Computed values

C4OTi5 in R-3m, No. 166, neutral missing C atom (VC) (site 1 of 2), 40-atom supercell, referenced to the pure elements
functional: HSE06
remark: doubtful: it includes the strain energy of another functional's geometry
defect formation energy: 1.65 eV

ordered GaAs0.375Sb0.625 in Amm2, No. 38, neutral missing Ga atom (VGa) (site 2 of 6), 32-atom supercell, referenced to the pure elements
functional: SG4
remark: doubtful: it includes the strain energy of another functional's geometry
defect formation energy: 2.19 eV